| Formula | Space group | System | Functional | Computed band gap [eV] |
|---|---|---|---|---|
| orthorhombic Al2In3P3As2 | Imm2, orthorhombic | in the unit cell of In3Ga2P3As2 | r2SCANh | 1.99 |
| monoclinic Ag2La2O5 | C2/m, monoclinic | - | HSE12s | 0.00 |